orthorhombic HfNbGa4 [Pmmm, orthorhombic], tantalum incorporated on the niobium sublattice (Ta_Nb), site fraction 1/6 / PBE / lattice parameter a 2.923 Å / unit cell dimension b 4.071 Å / c-axis lattice parameter 8.759 Å / ⟨d⟩ from the doped site to its 14 NNs 2.972 Å / relative change in volume per atom 0.060 %
phenacite-type Ge3N4 / PBEsol / lattice parameter a 8.057 Å / c-axis lattice parameter 3.085 Å; vs experimental value: a = 8.028, c = 3.077 Å (β)